Calculated properties

Within MACE-MPA-0 (machine-learned potential), the Ga(Hg) defect in rhombohedral Cd₃HgS₃Se in R3m (on 1 of 4 sublattice sites) is found to have an energy of substitution of -0.76 eV.
Within BEEF-vdW, Ag substituting for Pd (site 3 of 3) in Sr2Pd4Sn3As in P-4m2 (1 in 16) (remark: doubtful: it includes the strain energy of another functional's geometry) is found to have an energy of substitution of 0.93 eV.
Within r²SCAN, Na substituting for Cr in Cr3Si in Pm-3n (1 in 24) (remark: doubtful) is found to have an energy of substitution of 4.24 eV.
Within HSE06, Pd substituting for Pt in Nb7Pt in R-3m (1 in 4) is found to have an energy of substitution of 1.09 eV.
Within r2SCAN+SOC, Y substituting for Hf in HfNb2C2 in C2/m (1 in 7) (remark: doubtful: it includes the strain energy of another functional's geometry) is found to have an energy of substitution of 1.00 eV.
The Hf(Pt) defect in L12 VPt₃ (on 1 of 24 sublattice sites) was studied in PBEsol, where its energy of substitution equals -0.82 eV.
Within PET-OMAD-S (machine-learned potential), In substituting for Mg in MgRhPdZn in F-43m (1 in 8) is found to have an energy of substitution of 0.11 eV.
Within PBEsol, the Rh(Fe) defect in ε-FeSi in P2₁3 (on 1 of 32 sublattice sites) (remark: doubtful) is found to have an energy of substitution of -0.07 eV.
The Hg(Au) defect (next to 7 Au and 3 In) in trigonal Au₇In₃ in P3̄c1 (on 1 of 42 sublattice sites) was studied in r²SCAN, where its energy of substitution equals 0.50 eV.
Within r2SCAN+SOC, the P(Sb) defect in monoclinic Ga₅AlAs₅Sb in Cm (on 1 of 4 sublattice sites) (remark: doubtful: it includes the strain energy of another functional's geometry) is found to have an energy of substitution of -0.76 eV.
Within MACE-MPA-0 (machine-learned potential), the Nb(Ti) defect (8-fold site) in orthorhombic Ti₆MoCo₅ in Immm (on 1 of 12 sublattice sites) is found to have an energy of substitution of 0.69 eV.
Within r²SCAN, Ga substituting for In (site 2 of 5) in In5AlPSb5 in P1 (1 in 20) is found to have an energy of substitution of 0.27 eV.
The Ni(Al) defect in rhombohedral Al₆Ge₅ in R3̄c (on 1 of 24 sublattice sites) was studied in r2SCAN+rVV10, where its energy of substitution equals 0.89 eV.
The Ga(Al) defect (site 2 of 2) in rhombohedral In₃Al₂Sb₅ in R3m (on 1 of 8 sublattice sites) was studied in PBEsol, where its energy of substitution equals 0.05 eV.
Within PBEsol, the Ti(Sc) defect (next to 10 Cu and 8 Ni) in orthorhombic Sc₂Ni₅Cu₅ in Pmmm (on 1 of 4 sublattice sites) is found to have an energy of substitution of 1.42 eV.
The Sc(Ta) defect in cubic TaFe₄Zn in F4̄3m (on 1 of 4 sublattice sites) was studied in PBEsol, where its energy of substitution equals -0.02 eV.
The Au(Hg) defect in tetragonal K₂HgSiTe₄ in I4̄2m (on 1 of 4 sublattice sites) was studied in PBEsol, where its energy of substitution equals 0.94 eV.
The Se(N) defect in tetragonal TaMoN in P4/nmm (on 1 of 8 sublattice sites) was studied in HSE06, where its energy of substitution equals 5.34 eV.
Within PET-OMAD-S (machine-learned potential), Se substituting for P in Ga3AlP2Sb2 in C2 (1 in 8) is found to have an energy of substitution of -0.18 eV.
Within mBEEF, the Se(O) defect (site 1 of 8) in monoclinic HfNb₂TiO₈ in Pm (on 1 of 16 sublattice sites) (remark: doubtful: it includes the strain energy of another functional's geometry) is found to have an energy of substitution of 3.37 eV.
Within r2SCAN+rVV10, Hg substituting for Ga in InGa2AlSb4 in P-42m (1 in 8) (remark: doubtful) is found to have an energy of substitution of 0.89 eV.
In substituting for Tl in Tl2AlF5 in Cmcm (1 in 8) was studied in HSE06, where its energy of substitution equals 0.40 eV.
Rh substituting for Co in delafossite PdCoO2 in R-3m (1 in 7) was studied in r2SCAN+rVV10, where its energy of substitution equals 1.57 eV.
The Sn(Sb) defect (site 1 of 3) in triclinic Ga₇As₄Sb₃ in P1 (on 1 of 6 sublattice sites) was studied in PBEsol (remark: doubtful), where its energy of substitution equals 0.59 eV.
Within PET-OMat-S (machine-learned potential), the Cr(Mn) defect in full-Heusler MnRu₂Sb (on 1 of 8 sublattice sites) is found to have an energy of substitution of 0.47 eV.
The Nb(W) defect in trigonal TaWMo₃N₅ in P3m1 (on 1 of 4 sublattice sites) was studied in r²SCAN (remark: doubtful: the cell isn't fully relaxed), where its energy of substitution equals -2.34 eV.
Within HSE06, the Sb(Si) defect (site 1 of 6) in tetragonal PdNi₂Si₃ in P4mm (on 1 of 24 sublattice sites) (remark: doubtful: it includes the strain energy of another functional's geometry) is found to have an energy of substitution of 1.92 eV.
Within PBEsol, the Ir(Fe) defect in cubic FeAl in Pm3̄m (on 1 of 16 sublattice sites) is found to have an energy of substitution of -1.22 eV.
The Se(S) defect in tungstenite (WS₂) in P6₃/mmc (on 1 of 16 sublattice sites) was studied in HSE06+D3(BJ), where its energy of substitution equals 0.59 eV.
Within PET-OMat-S (machine-learned potential), the Nb(Ti) defect in cubic TiTaWAl in F4̄3m (on 1 of 8 sublattice sites) is found to have an energy of substitution of 0.54 eV.
Within r²SCAN, the Mg(Zn) defect (site 2 of 2) in hexagonal CaZn in P6₃/mmc (on 1 of 16 sublattice sites) is found to have an energy of substitution of 0.85 eV.
Vanadium substituting for scandium in trigonal Sc₂C in P3̄m1 (on 1 of 18 sublattice sites) was studied in r²SCAN, where its energy of substitution equals 0.85 eV.